DFT results

r2SCAN meta-GGA run on tetragonal Ra₃Ge₄Se (I4/mcm), spin polarisation off finished: mean atomic volume = 34.0 A^3/atom
r2SCAN meta-GGA run on tetragonal Li₂LaBC₂ (I4/mmm) finished: mean atomic volume = 12.7 A^3/atom
a learned potential, on a structure that the potential relaxed and DFT didn't run on monoclinic LiRh₄In₄Al (C2/m) finished: equilibrium volume V0 from ML force field relaxation only (no DFT relaxation) = 15.64 A^3/atom, MLIP formation energy (MLIP-relaxed structure, no DFT relaxation) = -0.561 eV per atom, ML-potential decomposition energy (negative if stable, structure relaxed by the potential and not by DFT) = 78 meV/atom
r2SCAN meta-GGA run on monoclinic Sc₆SiSe₅(10-1) surface (C2/m) finished: E_surf = 0.62 J/m^2
DFT (PBEsol) run on rhombohedral Ba₂YBiO₆ (R-3) finished: formation energy per atom = -2.52 eV per atom
r2SCAN+D4 run on monoclinic YC₇ (C2/m) finished: mean atomic volume = 10.2 A^3/atom
r2SCAN meta-GGA run on tetragonal Zn₄O₃S (I-42m) finished: calculated Eg^dir = 1.31 eV
r2SCAN+rVV10 run on monoclinic AgPS₃ (C2/m) finished: formation energy per atom = -0.24 eV per atom